Relaxed structures from a DFT study of P on C's site next to vanadium (V, which isn't a vacancy) on Si's site in SiC (P63mc)

They can include metastable forms and reference structures, such as a clean host or a free molecule. Learned potentials proposed many of the starting structures, and made any amorphous part.

A periodic cell (C199PSi199V, charge +2), relaxed in HSE06:
400
Lattice="15.3638 0 0 -7.6819 13.3055 0 0 0 20.1123" pbc="T T T"
Si 6.145 0.001 -0.001
Si 9.219 0.001 -0.001
Si -1.536 2.661 -0.002
Si 1.536 2.661 -0.002
Si 4.61 2.661 -0.001
Si 7.682 2.661 -0.002
Si 10.754 2.661 -0.001
Si -3.072 5.323 -0.001
Si 0 5.323 -0.001
Si 3.072 5.323 -0.001
Si 6.146 5.322 -0.001
Si 9.217 5.322 -0.001
Si -4.609 7.984 -0.002
Si -1.536 7.983 -0.001
Si 1.536 7.983 -0.001
Si 4.609 7.984 -0.002
Si -3.073 10.644 -0.002
Si 0 10.644 -0.001
Si 3.073 10.644 -0.002
C 0 0 1.884
C 3.072 0 1.883
C 6.146 0.002 1.889
C 9.218 0.002 1.889
C 12.292 0 1.883
C -1.536 2.662 1.884
C 1.536 2.662 1.884
C 4.611 2.661 1.889
C 7.682 2.661 1.89
C 10.753 2.661 1.889
C -3.072 5.323 1.885
C 0 5.323 1.885
C 3.072 5.323 1.885
C 6.147 5.321 1.889
C 9.217 5.321 1.889
C -4.609 7.984 1.884
C -1.536 7.983 1.885
C 1.536 7.983 1.885
C 4.609 7.984 1.884
C 7.682 7.985 1.883
C -6.146 10.645 1.884
C -3.073 10.644 1.884
C 0 10.644 1.885
C 3.073 10.644 1.884
C 6.146 10.645 1.884
Si 0 1.773 2.509
Si 3.07 1.773 2.507
Si 6.147 1.775 2.513
Si 9.216 1.775 2.513
Si 12.294 1.773 2.507
Si -1.535 4.436 2.51
Si 1.535 4.436 2.51
Si 4.607 4.437 2.509
Si 7.682 4.433 2.513
Si 10.757 4.437 2.509
Si -3.072 7.097 2.51
Si 0 7.097 2.511
Si 3.072 7.097 2.51
Si 6.146 7.1 2.507
Si 9.218 7.1 2.507
Si -4.61 9.758 2.509
Si -1.537 9.757 2.51
Si 1.537 9.757 2.51
Si 4.61 9.758 2.509
Si 7.682 9.759 2.51
Si -6.147 12.418 2.51
Si -3.076 12.417 2.507
Si 0 12.416 2.509
Si 3.076 12.417 2.507
Si 6.147 12.418 2.51
C 0 1.773 4.402
C 3.069 1.772 4.401
C 6.148 1.776 4.424
C 9.215 1.776 4.424
C 12.295 1.772 4.401
C -1.536 4.435 4.404
C 1.536 4.435 4.404
C 4.608 4.436 4.405
C 7.682 4.432 4.424
C 10.756 4.436 4.405
C -3.073 7.097 4.404
C 0 7.097 4.404
C 3.073 7.097 4.404
C 6.146 7.101 4.401
C 9.218 7.101 4.401
C -4.61 9.758 4.402
C -1.537 9.757 4.404
C 1.537 9.757 4.404
C 4.61 9.758 4.402
C 7.682 9.759 4.403
C -6.147 12.418 4.403
C -3.077 12.417 4.401
C 0 12.417 4.405
C 3.077 12.417 4.401
C 6.147 12.418 4.403
Si 0 -0.001 5.022
Si -1.532 2.661 5.02
Si 1.532 2.661 5.02
Si 4.596 2.661 5.008
Si 7.682 2.661 5.027
Si 10.768 2.661 5.008
Si -3.068 5.325 5.021
Si 0 5.324 5.022
Si 3.068 5.325 5.021
Si 6.139 5.334 5.008
Si 9.225 5.334 5.008
Si -4.607 7.987 5.02
Si -1.535 7.983 5.022
Si 1.535 7.983 5.022
Si 4.607 7.987 5.02
Si 7.682 7.989 5.02
Si -6.146 10.645 5.022
Si -3.075 10.641 5.02
Si 0 10.639 5.021
Si 3.075 10.641 5.02
Si 6.146 10.645 5.022
Si -4.614 13.303 5.02
Si -1.543 13.295 5.008
Si 1.543 13.295 5.008
Si 4.614 13.303 5.02
C 0 -0.001 6.91
C -1.531 2.659 6.908
C 1.531 2.659 6.908
C 4.587 2.654 6.901
C 10.777 2.654 6.901
C -3.071 5.324 6.911
C 0 5.323 6.911
C 3.071 5.324 6.911
C 6.141 5.346 6.901
C 9.223 5.346 6.901
C -4.609 7.989 6.908
C -1.536 7.984 6.911
C 1.536 7.984 6.911
C 4.609 7.989 6.908
C 7.682 7.988 6.91
C -6.147 10.645 6.91
C -3.078 10.642 6.908
C 0 10.642 6.911
C 3.078 10.642 6.908
C 6.147 10.645 6.91
C -4.613 13.304 6.91
C -1.554 13.29 6.901
C 1.554 13.29 6.901
C 4.613 13.304 6.91
C 7.682 2.661 7.025
Si 7.682 0.789 7.488
Si 1.531 0.886 7.539
Si 4.595 0.879 7.536
Si 10.769 0.879 7.536
Si 13.832 0.886 7.539
Si 0 3.55 7.537
Si 3.05 3.553 7.538
Si 6.06 3.598 7.488
Si 9.304 3.598 7.488
Si 12.314 3.553 7.538
Si -1.532 6.212 7.539
Si 1.532 6.212 7.539
Si 4.594 6.227 7.538
Si 7.682 6.226 7.536
Si 10.77 6.227 7.538
Si -3.071 8.87 7.537
Si 0 8.866 7.539
Si 3.071 8.87 7.537
Si 6.144 8.875 7.539
Si 9.22 8.875 7.539
Si -4.613 11.528 7.539
Si -1.544 11.51 7.538
Si 1.544 11.51 7.538
Si 4.613 11.528 7.539
Si 7.682 11.532 7.54
V 7.682 2.661 9.317
C 7.682 0.772 9.407
C 1.533 0.887 9.432
C 4.602 0.883 9.431
C 10.762 0.883 9.431
C 13.831 0.887 9.432
C 0 3.552 9.428
C 3.053 3.551 9.429
C 6.046 3.606 9.407
C 9.318 3.606 9.407
C 12.311 3.551 9.429
C -1.534 6.211 9.432
C 1.534 6.211 9.432
C 4.597 6.226 9.429
C 7.682 6.218 9.431
C 10.767 6.226 9.429
C -3.07 8.869 9.428
C 0 8.868 9.432
C 3.07 8.869 9.428
C 6.144 8.874 9.432
C 9.22 8.874 9.432
C -4.611 11.529 9.432
C -1.544 11.513 9.429
C 1.544 11.513 9.429
C 4.611 11.529 9.432
C 7.682 11.532 9.433
Si 4.556 2.645 10.063
Si 10.808 2.645 10.063
Si -1.521 2.659 10.056
Si 1.521 2.659 10.056
Si -3.064 5.328 10.056
Si 0 5.324 10.055
Si 3.064 5.328 10.056
Si 6.133 5.377 10.063
Si 9.231 5.377 10.063
Si -4.604 7.998 10.056
Si -1.535 7.983 10.055
Si 1.535 7.983 10.055
Si 4.604 7.998 10.056
Si 7.682 8.002 10.056
Si -3.083 10.633 10.056
Si 0 10.635 10.057
Si 3.083 10.633 10.056
Si 6.148 10.646 10.056
Si 9.216 10.646 10.056
Si -4.625 13.297 10.056
Si -1.577 13.268 10.063
Si 1.577 13.268 10.063
Si 4.625 13.297 10.056
Si 7.682 13.303 10.056
P 7.682 2.661 11.659
C 0 0 11.942
C -1.52 2.663 11.94
C 1.52 2.663 11.94
C 4.556 2.664 11.941
C 10.808 2.664 11.941
C -3.068 5.325 11.941
C 0 5.324 11.94
C 3.068 5.325 11.941
C 6.117 5.368 11.941
C 9.247 5.368 11.941
C -4.6 7.996 11.94
C -1.535 7.983 11.94
C 1.535 7.983 11.94
C 4.6 7.996 11.94
C 7.682 7.991 11.942
C -6.146 10.645 11.942
C -3.079 10.63 11.94
C 0 10.639 11.941
C 3.079 10.63 11.94
C 6.146 10.645 11.942
C -4.616 13.302 11.942
C -1.561 13.258 11.941
C 1.561 13.258 11.941
C 4.616 13.302 11.942
Si 5.979 1.678 12.608
Si 9.385 1.678 12.608
Si 0 1.772 12.576
Si 3.03 1.77 12.577
Si 12.334 1.77 12.577
Si -1.53 4.437 12.574
Si 1.53 4.437 12.574
Si 4.593 4.445 12.582
Si 10.77 4.445 12.582
Si 7.682 4.628 12.608
Si -3.068 7.101 12.574
Si 0 7.097 12.572
Si 3.068 7.101 12.574
Si 6.128 7.136 12.577
Si 9.236 7.136 12.577
Si -4.611 9.759 12.576
Si -1.538 9.751 12.574
Si 1.538 9.751 12.574
Si 4.611 9.759 12.576
Si 7.682 9.765 12.575
Si -6.152 12.415 12.575
Si -3.098 12.384 12.577
Si 0 12.401 12.582
Si 3.098 12.384 12.577
Si 6.152 12.415 12.575
C 0 1.774 14.465
C 3.067 1.773 14.464
C 6.132 1.766 14.466
C 9.232 1.766 14.466
C 12.297 1.773 14.464
C -1.536 4.435 14.463
C 1.536 4.435 14.463
C 4.609 4.436 14.466
C 10.755 4.436 14.466
C 7.682 4.451 14.466
C -3.073 7.097 14.463
C 0 7.097 14.462
C 3.073 7.097 14.463
C 6.144 7.102 14.464
C 9.22 7.102 14.464
C -4.61 9.758 14.465
C -1.537 9.757 14.463
C 1.537 9.757 14.463
C 4.61 9.758 14.465
C 7.682 9.759 14.464
C -6.147 12.418 14.464
C -3.077 12.414 14.464
C 0 12.418 14.466
C 3.077 12.414 14.464
C 6.147 12.418 14.464
Si 0 0 15.089
Si -1.532 2.663 15.091
Si 1.532 2.663 15.091
Si 4.595 2.665 15.096
Si 7.682 2.661 15.065
Si 10.769 2.665 15.096
Si -3.068 5.325 15.089
Si 0 5.324 15.087
Si 3.068 5.325 15.089
Si 6.135 5.333 15.096
Si 9.229 5.333 15.096
Si -4.605 7.987 15.091
Si -1.535 7.983 15.087
Si 1.535 7.983 15.087
Si 4.605 7.987 15.091
Si 7.682 7.989 15.09
Si -6.146 10.645 15.089
Si -3.074 10.64 15.091
Si 0 10.639 15.089
Si 3.074 10.64 15.091
Si 6.146 10.645 15.089
Si -4.614 13.303 15.09
Si -1.541 13.292 15.096
Si 1.541 13.292 15.096
Si 4.614 13.303 15.09
C 0 0 16.971
C 3.072 0 16.971
C 6.145 -0.001 16.973
C 9.219 -0.001 16.973
C 12.292 0 16.971
C -1.536 2.662 16.973
C 1.536 2.662 16.973
C 4.608 2.661 16.973
C 7.682 2.661 16.953
C 10.756 2.661 16.973
C -3.073 5.323 16.972
C 0 5.323 16.971
C 3.073 5.323 16.972
C 6.145 5.324 16.973
C 9.219 5.324 16.973
C -4.608 7.984 16.973
C -1.536 7.983 16.971
C 1.536 7.983 16.971
C 4.608 7.984 16.973
C 7.682 7.984 16.971
C -6.146 10.645 16.971
C -3.073 10.644 16.973
C 0 10.644 16.972
C 3.073 10.644 16.973
C 6.146 10.645 16.971
Si 1.535 0.887 17.601
Si 4.607 0.886 17.602
Si 7.682 0.888 17.597
Si 10.757 0.886 17.602
Si 13.829 0.887 17.601
Si 0 3.55 17.602
Si 3.07 3.55 17.603
Si 6.146 3.548 17.597
Si 9.218 3.548 17.597
Si 12.294 3.55 17.603
Si -1.535 6.21 17.601
Si 1.535 6.21 17.601
Si 4.607 6.211 17.603
Si 7.682 6.212 17.602
Si 10.757 6.211 17.603
Si -3.072 8.87 17.602
Si 0 8.869 17.601
Si 3.072 8.87 17.602
Si 6.145 8.872 17.601
Si 9.219 8.872 17.601
Si -4.61 11.531 17.601
Si -1.536 11.529 17.603
Si 1.536 11.529 17.603
Si 4.61 11.531 17.601
Si 7.682 11.532 17.601
C 1.536 0.888 19.491
C 4.609 0.887 19.492
C 7.682 0.889 19.489
C 10.755 0.887 19.492
C 13.828 0.888 19.491
C 0 3.549 19.491
C 3.074 3.548 19.493
C 6.147 3.547 19.489
C 9.217 3.547 19.489
C 12.29 3.548 19.493
C -1.536 6.21 19.491
C 1.536 6.21 19.491
C 4.61 6.209 19.493
C 7.682 6.21 19.492
C 10.754 6.209 19.493
C -3.072 8.87 19.491
C 0 8.871 19.491
C 3.072 8.87 19.491
C 6.145 8.871 19.491
C 9.219 8.871 19.491
C -4.609 11.531 19.491
C -1.536 11.532 19.493
C 1.536 11.532 19.493
C 4.609 11.532 19.491
C 7.682 11.532 19.49
Si 0 0 20.11
Si 3.071 -0.001 20.11
Si 12.293 -0.001 20.11
Si 7.682 7.985 20.11
Si -6.146 10.645 20.11
Si 6.146 10.645 20.11

A periodic cell (C199PSi199V, charge +1, net moment 1 μB), relaxed in HSE06:
400
Lattice="15.3638 0 0 -7.6819 13.3055 0 0 0 20.1123" pbc="T T T"
Si 0 0 -0.002
Si 6.145 0.001 0
Si 9.219 0.001 0
Si -1.536 2.661 -0.002
Si 1.536 2.661 -0.001
Si 4.61 2.661 0
Si 7.682 2.661 0
Si 10.754 2.66 0
Si -3.072 5.323 0
Si 0 5.323 -0.001
Si 3.072 5.323 0.001
Si 6.146 5.322 0
Si 9.217 5.322 0
Si -4.609 7.984 -0.001
Si -1.536 7.983 -0.001
Si 1.536 7.983 -0.001
Si 4.609 7.984 -0.001
Si -6.146 10.645 -0.002
Si -3.073 10.644 -0.001
Si 0 10.643 0
Si 3.073 10.644 -0.002
Si 6.146 10.645 -0.002
C 0 0 1.883
C 3.072 -0.001 1.882
C 6.146 0.002 1.888
C 9.219 0.002 1.888
C 12.293 -0.001 1.881
C -1.535 2.661 1.883
C 1.536 2.661 1.884
C 4.611 2.66 1.889
C 7.682 2.661 1.888
C 10.753 2.66 1.888
C -3.072 5.323 1.885
C 0 5.322 1.885
C 3.072 5.322 1.886
C 6.147 5.321 1.889
C 9.217 5.321 1.888
C -4.608 7.984 1.883
C -1.536 7.983 1.885
C 1.536 7.983 1.885
C 4.609 7.983 1.884
C 7.682 7.984 1.882
C -6.145 10.644 1.883
C -3.073 10.644 1.883
C 0 10.643 1.885
C 3.073 10.643 1.883
C 6.146 10.644 1.883
Si 0 1.773 2.51
Si 3.071 1.772 2.509
Si 6.149 1.776 2.518
Si 9.216 1.775 2.517
Si 12.295 1.772 2.507
Si -1.535 4.435 2.512
Si 1.536 4.435 2.512
Si 4.608 4.436 2.511
Si 7.682 4.431 2.518
Si 10.757 4.436 2.51
Si -3.072 7.097 2.512
Si 0 7.096 2.513
Si 3.073 7.097 2.512
Si 6.146 7.099 2.509
Si 9.218 7.099 2.508
Si -4.61 9.758 2.51
Si -1.536 9.757 2.512
Si 1.537 9.757 2.512
Si 4.61 9.758 2.51
Si 7.682 9.758 2.511
Si -6.146 12.418 2.511
Si -3.075 12.417 2.508
Si 0 12.416 2.51
Si 3.076 12.417 2.507
Si 6.147 12.418 2.51
C 0.001 1.772 4.402
C 3.07 1.771 4.4
C 6.151 1.776 4.422
C 9.216 1.775 4.421
C 12.297 1.77 4.396
C -1.535 4.434 4.404
C 1.536 4.435 4.405
C 4.608 4.436 4.404
C 7.683 4.43 4.422
C 10.757 4.436 4.402
C -3.072 7.097 4.404
C 0 7.096 4.405
C 3.073 7.097 4.405
C 6.147 7.101 4.4
C 9.218 7.101 4.398
C -4.61 9.758 4.402
C -1.536 9.757 4.404
C 1.538 9.757 4.404
C 4.611 9.757 4.402
C 7.682 9.758 4.403
C -6.146 12.418 4.403
C -3.077 12.416 4.398
C 0.001 12.416 4.402
C 3.079 12.415 4.396
C 6.148 12.417 4.402
Si 0.001 -0.001 5.023
Si -1.533 2.66 5.021
Si 1.534 2.66 5.021
Si 4.599 2.659 5.012
Si 10.768 2.659 5.01
Si -3.07 5.323 5.023
Si 0 5.323 5.024
Si 3.07 5.324 5.024
Si 6.142 5.332 5.012
Si 9.224 5.332 5.012
Si -4.608 7.986 5.021
Si -1.536 7.983 5.024
Si 1.536 7.983 5.024
Si 4.609 7.986 5.021
Si 7.683 7.987 5.021
Si -6.146 10.644 5.023
Si -3.074 10.642 5.021
Si 0.001 10.641 5.023
Si 3.076 10.642 5.021
Si 6.147 10.644 5.023
Si -4.612 13.303 5.021
Si -1.542 13.296 5.012
Si 1.545 13.295 5.01
Si 4.614 13.303 5.02
Si 7.685 2.66 5.052
C -1.53 2.658 6.907
C 1.532 2.658 6.908
C 4.588 2.654 6.898
C 10.782 2.653 6.888
C -3.07 5.323 6.911
C 0 5.322 6.911
C 3.071 5.323 6.913
C 6.141 5.344 6.898
C 9.225 5.345 6.892
C -4.608 7.989 6.907
C -1.536 7.983 6.911
C 1.537 7.983 6.911
C 4.609 7.989 6.908
C 7.682 7.986 6.91
C -6.146 10.645 6.91
C -3.077 10.641 6.907
C 0.001 10.642 6.911
C 3.079 10.64 6.907
C 6.147 10.645 6.91
C -7.681 13.304 6.91
C -4.611 13.304 6.91
C -1.553 13.288 6.892
C 1.557 13.286 6.888
C 4.614 13.303 6.909
C 7.69 2.657 7.018
Si 7.687 0.788 7.51
Si 1.534 0.886 7.539
Si 4.604 0.88 7.535
Si 10.763 0.882 7.533
Si 13.831 0.886 7.539
Si 0 3.548 7.537
Si 12.309 3.548 7.538
Si 3.054 3.55 7.539
Si 6.072 3.59 7.493
Si 9.307 3.594 7.51
Si -1.534 6.211 7.54
Si 1.533 6.211 7.54
Si 4.598 6.225 7.539
Si 7.686 6.218 7.535
Si 10.765 6.223 7.539
Si -3.072 8.87 7.537
Si 0 8.868 7.54
Si 3.073 8.87 7.537
Si 6.146 8.873 7.539
Si 9.22 8.873 7.539
Si -4.611 11.529 7.539
Si -1.543 11.516 7.539
Si 1.545 11.516 7.538
Si 4.612 11.529 7.539
Si 7.682 11.531 7.54
C 7.685 0.729 9.37
C 1.533 0.886 9.433
C 4.606 0.883 9.431
C 10.758 0.885 9.429
C 13.83 0.886 9.432
V 7.633 2.689 9.402
C 3.042 3.55 9.431
C 12.317 3.548 9.43
C -0.002 3.551 9.429
C 5.997 3.634 9.398
C 9.357 3.625 9.37
C -1.534 6.211 9.432
C 1.533 6.211 9.432
C 4.592 6.236 9.431
C 7.684 6.213 9.431
C 10.769 6.233 9.43
C -3.071 8.869 9.429
C 0 8.867 9.432
C 3.07 8.87 9.429
C 6.145 8.873 9.433
C 9.219 8.874 9.432
C -4.611 11.529 9.432
C -1.55 11.508 9.43
C 1.549 11.509 9.43
C 4.611 11.529 9.432
C 7.682 11.531 9.433
Si -1.524 2.66 10.054
Si 1.518 2.659 10.055
Si 4.553 2.651 10.059
Si 10.79 2.66 10.051
Si -3.067 5.325 10.052
Si -0.001 5.324 10.053
Si 3.064 5.327 10.054
Si 6.127 5.376 10.059
Si 9.239 5.351 10.052
Si -4.603 7.996 10.054
Si -1.536 7.983 10.053
Si 1.535 7.984 10.053
Si 4.602 8 10.055
Si 7.683 7.994 10.054
Si -6.148 10.646 10.055
Si -3.081 10.633 10.054
Si 0 10.638 10.052
Si 3.08 10.635 10.054
Si 6.147 10.646 10.055
Si -4.618 13.299 10.054
Si -1.551 13.273 10.052
Si 1.555 13.275 10.052
Si 4.616 13.302 10.053
Si 7.681 13.303 10.055
P 7.673 2.666 11.71
C -0.001 0 11.942
C -1.521 2.663 11.94
C 1.518 2.663 11.941
C 4.551 2.663 11.944
C 10.809 2.663 11.941
C -3.07 5.325 11.94
C -0.001 5.324 11.94
C 3.068 5.325 11.941
C 6.115 5.371 11.944
C 9.247 5.37 11.941
C -4.6 7.998 11.94
C -1.535 7.983 11.94
C 1.534 7.983 11.94
C 4.599 7.999 11.941
C 7.682 7.991 11.943
C -6.146 10.645 11.942
C -3.081 10.629 11.94
C 0 10.64 11.94
C 3.079 10.63 11.94
C 6.145 10.645 11.942
C -4.616 13.302 11.943
C -1.563 13.257 11.941
C 1.562 13.258 11.941
C 4.615 13.302 11.942
Si 5.974 1.674 12.616
Si 9.386 1.678 12.609
Si -0.002 1.772 12.575
Si 3.029 1.771 12.576
Si 12.33 1.772 12.574
Si -1.533 4.437 12.571
Si 1.53 4.437 12.572
Si 4.595 4.443 12.58
Si 10.766 4.442 12.579
Si 7.683 4.633 12.616
Si -3.07 7.1 12.571
Si -0.001 7.097 12.57
Si 3.068 7.101 12.572
Si 6.127 7.136 12.576
Si 9.236 7.133 12.574
Si -4.611 9.758 12.574
Si -1.538 9.753 12.571
Si 1.537 9.753 12.571
Si 4.61 9.76 12.575
Si 7.681 9.764 12.572
Si -6.152 12.415 12.572
Si -3.096 12.385 12.574
Si 0 12.405 12.579
Si 3.094 12.386 12.574
Si 6.15 12.416 12.572
C -0.001 1.773 14.465
C 3.064 1.773 14.466
C 6.126 1.764 14.477
C 9.233 1.766 14.472
C 12.297 1.773 14.465
C -1.537 4.435 14.463
C 1.535 4.435 14.463
C 4.608 4.436 14.468
C 10.754 4.436 14.467
C 7.681 4.457 14.477
C -3.073 7.097 14.463
C -0.001 7.097 14.462
C 3.072 7.097 14.463
C 6.142 7.104 14.466
C 9.22 7.104 14.465
C -4.611 9.758 14.465
C -1.537 9.757 14.463
C 1.536 9.757 14.463
C 4.609 9.759 14.465
C 7.681 9.76 14.463
C -6.148 12.418 14.463
C -3.078 12.413 14.465
C -0.001 12.419 14.467
C 3.077 12.414 14.465
C 6.146 12.418 14.463
Si -0.001 0 15.087
Si -1.533 2.663 15.089
Si 1.531 2.663 15.09
Si 4.593 2.664 15.099
Si 7.68 2.662 15.064
Si 10.768 2.665 15.096
Si -3.07 5.325 15.087
Si -0.001 5.324 15.085
Si 3.068 5.325 15.088
Si 6.135 5.335 15.099
Si 9.228 5.334 15.098
Si -4.606 7.987 15.089
Si -1.536 7.983 15.085
Si 1.535 7.983 15.085
Si 4.605 7.988 15.09
Si 7.682 7.989 15.088
Si -6.146 10.645 15.087
Si -3.074 10.64 15.089
Si -0.001 10.64 15.087
Si 3.073 10.641 15.089
Si 6.146 10.645 15.087
Si -4.614 13.303 15.088
Si -1.542 13.291 15.098
Si 1.54 13.292 15.096
Si 4.613 13.303 15.088
C 0 0 16.971
C 3.072 0 16.972
C 12.291 0 16.971
C -1.536 2.662 16.972
C 1.535 2.662 16.973
C 4.605 2.662 16.977
C 7.681 2.662 16.954
C 10.757 2.662 16.975
C -3.073 5.323 16.972
C 0 5.323 16.97
C 3.072 5.323 16.972
C 6.143 5.325 16.977
C 9.22 5.325 16.976
C -4.608 7.984 16.973
C -1.536 7.983 16.97
C 1.536 7.983 16.97
C 4.608 7.984 16.973
C 7.682 7.984 16.972
C -6.146 10.645 16.971
C -3.073 10.644 16.973
C 0 10.644 16.972
C 3.072 10.644 16.972
C 6.145 10.645 16.971
C -1.538 13.303 16.976
C 1.537 13.304 16.975
Si 1.535 0.887 17.6
Si 4.606 0.886 17.603
Si 7.681 0.888 17.598
Si 10.756 0.886 17.602
Si 13.828 0.887 17.6
Si -0.001 3.55 17.601
Si 6.145 3.548 17.598
Si 9.218 3.548 17.598
Si 12.293 3.55 17.603
Si 3.069 3.55 17.604
Si -1.536 6.21 17.6
Si 1.535 6.21 17.6
Si 4.606 6.211 17.604
Si 7.682 6.212 17.603
Si 10.757 6.211 17.604
Si -3.072 8.87 17.601
Si 0 8.869 17.6
Si 3.071 8.87 17.601
Si 6.145 8.872 17.6
Si 9.219 8.871 17.6
Si -4.61 11.531 17.6
Si -1.537 11.528 17.604
Si 1.536 11.529 17.603
Si 4.609 11.531 17.6
Si 7.682 11.532 17.6
C 1.536 0.888 19.49
C 4.609 0.887 19.492
C 7.682 0.889 19.489
C 10.755 0.887 19.491
C 13.828 0.887 19.49
C 0 3.549 19.491
C 3.073 3.549 19.494
C 6.147 3.547 19.49
C 9.217 3.547 19.489
C 12.291 3.548 19.493
C -1.536 6.209 19.491
C 1.536 6.209 19.491
C 4.609 6.209 19.494
C 7.682 6.21 19.492
C 10.755 6.209 19.493
C -3.072 8.87 19.491
C 0 8.87 19.491
C 3.072 8.87 19.491
C 6.145 8.87 19.49
C 9.219 8.871 19.49
C -4.609 11.531 19.49
C -1.536 11.532 19.493
C 1.536 11.532 19.493
C 4.609 11.531 19.49
C 7.682 11.532 19.49
Si 3.071 -0.001 20.11
Si 12.293 -0.001 20.109
Si 7.682 7.985 20.11
